TaMoC2 (space group Imm2, orthorhombic) / PET-OMAD-S (machine-learned potential) / bulk modulus: 302 GPa
Mg2HgZnTe4 (space group R3m) / PET-MAD-S 1.6 (machine-learned potential) / bulk modulus: 38 GPa
ZrMo2N3 (space group Cmc21) / MACE-MPA-0 (machine-learned potential) / bulk modulus: 283 GPa
Zn3STe2 (space group I-4m2, tetragonal) / SevenNet-l3i5 (machine-learned potential) / bulk modulus: 52 GPa
Zn3CdO4 (space group P-43m, cubic) / MACE-MPA-0+D3(BJ) (machine-learned potential) / bulk modulus: 123 GPa
Pt2SiGe (space group Pmc21) / MACE-MPA-0 (machine-learned potential) / bulk modulus: 166 GPa
YInScAlN4 (space group Cm) / PET-OMat-S (machine-learned potential) / bulk modulus: 129 GPa
Hg2Zn4Se5Te (space group P3m1, trigonal) / SevenNet-0+D3(BJ) (machine-learned potential) / bulk modulus: 53 GPa
Ta2AsP (space group Pc) / r2SCAN+D3(BJ) / bulk modulus: 207 GPa
Ti4Si3Ge (space group Cmmm) / PET-OMAD-S (machine-learned potential) / bulk modulus: 126 GPa
SnGeSb4Te8 (space group Cm) / PET-OMat-S+D3(BJ) (machine-learned potential) / bulk modulus: 40 GPa
Si3Ge5 (space group P-43m, cubic) / r2SCAN meta-GGA / bulk modulus: 82 GPa
Pd4Ni2Sn2Ge (space group Pm, monoclinic) / MACE-MPA-0 (machine-learned potential) / bulk modulus: 131 GPa
Zr2RuFeSe2 (space group R3m, rhombohedral) / DFT (PBE) / bulk modulus: 142 GPa
K2Y2SO3 (space group Pm, monoclinic) / DFT (PBEsol) / bulk modulus: 64 GPa
Ba4ZrTiSn2O12 (space group I4/mmm, tetragonal) / MACE-MPA-0+D3(BJ) (machine-learned potential) / bulk modulus: 147 GPa
Ti4TaNbRu6 (space group Amm2) / PET-OMAD-S (machine-learned potential) / bulk modulus: 221 GPa
CdAl2SnSb4 (space group Cm) / PET-MAD-S 1.6 (machine-learned potential) / bulk modulus: 46 GPa
Co4CuAg3 (space group P-6m2, hexagonal) / EAM (force field) / bulk modulus: 141 GPa
Ta (tantalum) (space group Im-3m, cubic) / r2SCAN meta-GGA / bulk modulus: 202 GPa; vs experiment: bulk modulus = 200 GPa (bcc)
Al3N2P (space group P3m1, trigonal) / SevenNet-0 (machine-learned potential) / bulk modulus: 126 GPa
Fe3Co2Ni (space group P4/mmm, tetragonal) / DFT (PBE) / bulk modulus: 183 GPa
ZrMoS4 (space group P-6m2, hexagonal) / PBE+D3(BJ) / bulk modulus: 53 GPa
In3P2As (space group Imm2) / DFT (PBEsol) / bulk modulus: 63 GPa
SnGeO4 (space group Immm, orthorhombic) / DFT (PBE) / bulk modulus: 179 GPa
IrRu3Rh6Ni2Al12 (space group Fmm2) / SevenNet-l3i5 (machine-learned potential) / bulk modulus: 201 GPa
Bi4Te5Se (space group R3m, rhombohedral) / PET-MAD-S 1.6+D3(BJ) (machine-learned potential) / bulk modulus: 30 GPa
Au6Ag (space group C2/m, monoclinic) / PET-OMAD-S (machine-learned potential) / bulk modulus: 150 GPa
Zn2SeTe (space group P3m1, trigonal) / DFT (PBEsol) / bulk modulus: 56 GPa
Ga6P2NAs3 (space group P31m, trigonal) / DFT (PBE) / bulk modulus: 75 GPa
LaGe2TaO8 (space group I-4m2) / DFT (PBE) / bulk modulus: 161 GPa
TiWO5 (space group Pmn21) / DFT (PBEsol) / bulk modulus: 152 GPa